Calculated properties

r2SCAN+rVV10 predicts that a surface N atom (bonded to 2 H and Si, and to Hf of the adsorbate; donating an H bond to N; level with the adsorbate-free surface's top heavy atom; one of 2 alike) beside the adsorbed product of the step Hf-N-H* + WF6 → Hf-N-WF5* + HF (earlier: HfCl4 binds at N-H and loses Cl as HCl, then NH3 replaces the grafted group's Cl with NH2, releasing HCl (three times)) on β-Si3N4 (0001) facet functionalized with NH2 at 6.0/nm² and NH at 6.0/nm² (adsorbed at an areal density of 0.67/nm²) (remark: the product may have lower forms) has a N-H bond length (min) of 1.01 Å, a largest bonded N–H distance of 1.02 Å, a nitrogen–silicon bond length of 1.76 Å, a N–Hf bond length to the adsorbate of 2.36 Å and a H···acceptor distance of the hydrogen bond donated to N of 2.00 Å.